Computed values

Compound & Case & Functional & Remark & Mean In ECoN & Mean In–ligand bond length [Å] & Mean QTAIM charge of In [e] & Shortest In–In distance [Å] & Minimum In–oxygen vacancy separation [Å] & Bond-vector change averaged over bonds far from the dopants [Å] \\
\hline
6-cation-layer rutile (P42/mnm) TiO$_2$(110) slab in vacuum & (2×1) surface supercell, unpassivated, 2 In_Ti + 1 V_O per 38 Å², dopants in the central layers & r2SCAN+rVV10 & not checked against measurements & 5.6 & 2.130 & 2.00 & 4.34 & 3.42 & 0.03 \\